Simulation summary

monoclinic AgAlCl4 [C2/m, monoclinic], 2D sheet, 2L by HSE06@PBE -> calculated direct gap Eg,dir 4.794 eV
rhombohedral Bi2Te3 [R-3m, rhombohedral], 2D sheet, 2L by PBE0@PBE -> calculated direct gap Eg,dir 1.346 eV [expt.: bulk Bi2Te3 (R-3m): smallest direct gap 0.18 eV]